First-principles data

We ran r2SCAN+rVV10//PBE0-D3(BJ) on the gas-phase reaction WO2I → WO2 + I (remark: not checked against measurements) and found that its reaction enthalpy at 298 K is 339.3 kJ/mol.

When the dissociation of Mo(HF)N* into MoN* and HF* on Mo/N-terminated β-Mo2N(001) is calculated with harmonic transition-state theory on rev-vdW-DF2 (remark: this method missed its lab check on barriers), the log10 of the forward rate constant in s⁻¹ at 200 °C is 9.5, the log10 of the forward rate constant in s⁻¹ at 300 °C is 10.1, the log10 of the forward rate constant in s⁻¹ at 400 °C is 10.5 and the common logarithm of the rate constant of the back reaction in s⁻¹ per site, at 300 °C and unit coverages is 12.4.

When Re on In's site in ZnInGaO4 in R3m is calculated with r2SCAN with HSE06 band edges (remark: spin-orbit coupling matters here, and is left out; less sure for a partly filled d or f shell; an unsure finite-size correction; the host's gap may be too narrow), the transition level (4+/3+) above Ev is 0.47 eV and the transition level (4+/3+) below Ec is 2.56 eV.

We ran harmonic transition-state theory on RPBE//rev-vdW-DF2 on the surface reaction CHC(O)CHCO(ads) + O(ads) → CC(O)CHCO(ads) + OH(ads) on Ru(10-11) and found that its log10 of the forward rate constant in s⁻¹ at 200 °C, per site at unit coverages is -2.9, its log10 of the forward rate constant in s⁻¹ at 300 °C, per site at unit coverages is -0.1, its log10 of the forward rate constant in s⁻¹ at 400 °C, per site at unit coverages is 1.8 and its common logarithm of the rate constant of the back reaction in s⁻¹ per site, at 300 °C and unit coverages is 2.2.

We ran r2SCAN+rVV10 on Gd,F-codoped monoclinic ZrO2 (P21/c) with Gd on 12.5% of cation sites and F on 6.25% of anion sites (stress-free, one quasi-random Zr28Gd4O60F4 cell) and found that its effective coordination of F atoms is 2.9 and its mean interatomic distance from F to its bonded neighbors is 2.226 Å.

We ran transition-state theory on ωB97M-V//r2SCAN+rVV10 on N,N-dimethylaniline adsorbed on methylated amorphous SiO2 (a model of SiOCH), with 2.8 Si-CH3 and 1.4 OH per nm² (1.45 nm² cell, gas at 10 Pa) (remark: not checked against measurements; one patch of a glass that a learned potential made; the slab may have a lower form) and found that its lg θeq for molecular adsorption at 250 °C, with no reactions considered is -5.5.

We ran HISS on oxygen vacancy (V_O) close to the interface between amorphous Al2O3 and amorphous SiO2 (1.4 Å into the amorphous SiO2 from interface 2, at a site bonded to 1 Al + 1 Si, Fermi level at the VBM of amorphous Al2O3, against O2 molecules) (remark: one site in one model; not checked against measurements) and found that its E_form(q = +2) is -1.65 eV.

We ran transition-state theory on r2SCAN+rVV10 on the reaction Ru(tmm)(CO)3 → Ru(tmm)(CO)2* + CO* (Ru(tmm)(CO)3 = tricarbonyl(trimethylenemethane)ruthenium) at a full inhibitor layer of acetylacetone (enol) (bound by Hacac → C5H7O2* + ½ H2; 2.7 per nm²) on clean (0001) facet of Co (1.47 nm² cell, gas at 10 Pa) (remark: not checked against measurements; from a constrained structure, not a true saddle; the inhibitors move aside, over an unknown barrier; with estimated vibrations) and found that its Arrhenius Ea of the reaction from the adsorbed state at 250 °C is 1.67 eV, its log10 of the prefactor of the reaction from the adsorbed state in s⁻¹ at 250 °C is 12.5, its base-10 logarithm of the unimolecular rate constant from the adsorbed state in s⁻¹ at 250 °C is -3.6, its log10(k_rev/s⁻¹) at 250 °C is 0.0 and its log10 of the forward rate per site in s⁻¹ at 250 °C, ignoring the reverse reaction is -12.9.

We ran r2SCAN+rVV10//rev-vdW-DF2 on the reaction Co(tmeda)Cl* + Al(CH3)3Cl* → Co(tmeda)(CH3)Cl* + Al(CH3)2Cl* on Al/Co-terminated CoAl(110) (tmeda: tetramethylethylenediamine) (remark: this method puts whole depositions too far uphill; the energy of spin polarization is rev-vdW-DF2's; the slab's lower magnetic state isn't used) and found that its reaction energy E_rxn, non-interacting separate adsorbates is -0.41 eV.

We ran vdW-DF2 on OH adsorbed on bare Al(111) (coverage 0.91 per nm², intact) (remark: the same calculation in r2SCAN+rVV10 missed its lab check; may include a relaxation of the slab itself) and found that its adsorbate binding energy Eb (more negative = stronger binding) is -3.83 eV.

When a free-standing 1.76 nm thick (001) film of TaAs in I41md (12 atomic layers, unlike faces with the top one Ta-terminated, 300 K, current along the less conductive in-plane <100> axis) is calculated with PBEsol on rescaled r2SCAN geometries (remark: not checked against measurements), the width-normalised ballistic conductance for a chemical potential shift of -0.2 eV is 9.11 G₀/nm, the width-normalised ballistic conductance for a chemical potential shift of -0.1 eV is 8.78 G₀/nm, the width-normalised ballistic conductance for a chemical potential shift of +0.1 eV is 5.73 G₀/nm and the width-normalised ballistic conductance for a chemical potential shift of +0.2 eV is 4.26 G₀/nm.

We ran rev-vdW-DF2 on the band of the Mo-Cl stretch of Cl bonded to Mo (mixed with the skeletal bend at Mo bonded to Cl, Ge and two O; one mode per cell) at the reacting site after the step Ge-H* + MoO2Cl2 → Ge-MoO2Cl* + HCl on Ge(100)-(2×1) with the dangling bond of each dimer atom saturated by H (1.3 nm² cell) (remark: not checked against measurements; the product may have lower forms) and found that its IR intensity per cell from the dynamic dipole normal to the surface is 8.7 km/mol.

We ran transition-state theory on ωB97M-V//r2SCAN+rVV10 on the reaction N-H* + BCl3 → N-BCl2* + HCl on amorphous Si2N2O with 1.7 NH2, 3.4 OH and 3.4 NH per nm² (1.18 nm² cell, gas at 10 Pa) (remark: r2SCAN+rVV10 missed its lab check on sticking probabilities; its edge-sharing tetrahedra may be unusually reactive; one patch of a glass that a learned potential made; the adsorbed by-product has given its proton to another atom; the slab has a lower form; with estimated vibrations) and found that its log10(k_rev/s⁻¹) at 250 °C is 9.7.

When an O atom (bonded to 4 Zn; to 5 Zn without the defect; 3.43 Å from the defect) at interstitial H (charge +1; as a hydroxyl; nearest metals Zn at 2.4 Å, Zn at 2.4 Å, Zn at 2.6 Å, Zn at 2.7 Å and Zn at 2.7 Å) in amorphous indium-zinc oxide (1:5 In:Zn) is calculated with DFT-r2SCAN (remark: such values missed their lab check; a learned potential made the glass), the nuclear quadrupole coupling constant C_Q of ¹⁷O is 1.81 MHz and the η (EFG) is 0.65.

We ran B2GP-PLYP-D3(BJ)//ωB97X-D3(BJ) on gaseous BCl2(OiPr) (name: dichloro(isopropoxy)borane) (remark: not checked against measurements) and found that its vertical IP is 11.25 eV and its first adiabatic ionization energy is 10.39 eV.

When Zn in place of one Mo atom 1.1 Å below the Si-terminated tetragonal MoSi2(112) surface (Zn relaxes off the site) is calculated with r2SCAN+rVV10 on rescaled rev-vdW-DF2 geometries (remark: the same calculation in rev-vdW-DF2 missed its lab check on pure metals; metastable, as a structure with a displaced host atom lies lower), the formation energy of substitutional Zn on the Mo site (referenced to the elemental solids) is 3.04 eV and the segregation energy E_seg with respect to the same type of site at a depth of 5.0 Å (negative if this site is favoured) is -0.67 eV.